[a mean-field microkinetic model on r²SCAN+rVV10//rev-vdW-DF2 (worse than guessing on published processes)] NiSi-on-NiSi(111) ALD (thermal, Ni/Si-terminated starting surface, CpNiNO → SiH3N(CH3)2), doses: 10 Pa for 2 s then 100 Pa for 10 s, with 5 s purges (remark: this model missed its lab check; the model has no sink for the precursor's carbon, so any that stays limits growth; saturation is unsure, as dense layers rebuild the surface; no growth of NiSi, with solid Si3N4 favoured; that may be false, as this functional puts deposition too far uphill): net areal density of Ni atoms added per cycle at 100 °C = 0.00 atoms/nm², net areal density of Si atoms added per cycle at 100 °C = 0.00 atoms/nm²